Computed values

crystal; symmetry; system; theory; remark; minimum Cl-Ni distance [Å]; minimum Cl-Al distance [Å]; distance from Cl to the nearest ideal Ni lattice site [Å]; Cl jump distance [Å]
trinickel aluminide (Ni3Al); Pm-3m; Cl_i migration, highest saddle point along the three-dimensional migration path, Cl adjacent to 3 Ni and 1 Al; DFT-r2SCAN; run without spin, though r2SCAN would give the crystal moments; 1.95; 2.20; 1.31; 2.17